Computed values

* Al4P3Sb [Amm2]: GFN1-xTB (tight binding) cell volume per atom 22.1 Å3/atom
* tetragonal MnFe$_2$Al [I4/mmm, tetragonal], neutral interstitial O atom, 32-atom host supercell: PBEsol maximum host-atom displacement 0.330 Å
* BiSb3S2Te4 [Cm], Mg substituting for Sb (site 3 of 3), 1 in 9: PBE+D3(BJ) (remark: doubtful) net spin magnetic moment per cell 0.374 Bohr magnetons, maximum local spin moment 0.025 Bohr magnetons
* cubic Cd$_3$HgS$_4$ [P-43m, cubic]: PBEsol Hill shear modulus 16.95 GPa, VRH-averaged elastic modulus E 46.57 GPa, ΔH$_{mix}$ relative to HgS (F-43m) and CdS (F-43m) 2.326 meV/atom, isotropic Poisson ratio (VRH) 0.374, polycrystalline longitudinal sound velocity 3.897 km s⁻¹, transverse wave speed c$_T$ in a polycrystalline solid 1.750 km s⁻¹
* face-centered cubic zinc: PBEsol a-axis length 3.839 Å, crystal density 7.678 g/cm3, avg. NN distance r$_{NN}$ 2.714 Å, average distance d$_{avg}$ from Zn to the 12 nearest atoms 2.714 Å [lab value: Zn (P63/mmc): density 7130 kg/m³ (293 K)]
* trigonal AuAg$_5$ [P-3m1, trigonal], Pd substituting for Ag (site 2 of 3), 1-in-20 replacement: PBEsol energy of substitution -0.20 eV
* zinc-blende gallium antimonide, (110) facet, 17.3-Å-thick slab: HSE06@PBE computed lowest direct band-gap energy E$_{dir}$ 1.150 eV [lab value: bulk GaSb (cubic, F-43m): band gap 0.7 eV (300 K)]
* monoclinic Hf$_3$ZrSe$_8$ [P2/m, monoclinic], S substituting for Se (site 2 of 4), 1-in-16 replacement: r²SCAN+rVV10 (remark: doubtful: it includes the strain energy of another functional's geometry) energy of substitution -0.48 eV
* CdHfO3 [R3c], (11-20) surface, 11.0 Å film: PBE CBM depth below vacuum 3.98 eV
* RbSn2AsBr2 [P-6m2, #187]: r²SCAN (remark: doubtful: the k-points may have missed a band edge, or a crossing of bands) computed highest occupied to lowest unoccupied eigenvalue gap 0.122 eV
* rhombohedral ZrTi$_4$N$_5$ [R-3m, rhombohedral], neutral interstitial B atom, 40-atom host supercell: PBEsol density of electronic states g(E) within roughly 0.4 eV on either side of the Fermi level 0.382 states/eV per atom
* monoclinic TiTa$_3$Nb$_2$C$_3$ [Cm, monoclinic], neutral Ta vacancy defect (site 3 of 3), pure-element reservoirs, 27-atom supercell: r²SCAN ΔE$_f$ 5.08 eV
* cubic CaScPt$_4$ [F-43m, cubic], Na substituting for Ca, 1-in-4 replacement: PBEsol a-axis length 7.499 Å, mean distance between the dopant and its 16 nearest neighbours 3.105 Å, relative change in volume per atom -0.531 %
* w-BN [P63mc], S substituting for N, 1 in 18: PBE energy of substitution 8.25 eV
* trigonal GaAl$_2$As$_3$ [P3m1, trigonal]: r²SCAN computed energy gap 1.59 eV
* orthorhombic TaNbAsP [Imm2, orthorhombic], (010) facet, 3.4-Å-thick slab: PBE valence band maximum below the vacuum level 4.84 eV